Computed values

Crystal	Symmetry	Functional	Remark	Top optical phonon [cm-1]
GeRuTa	P4/nmm, #129	MACE-MPA-0 (machine-learned potential)	without LO-TO splitting	253